Computed values

According to hybrid DFT (HSE06), orthorhombic TiNb3C4 (Pmm2, #25) (cell parameters taken from TiNb3B4) has a calculated electronic band gap of 0.0 eV.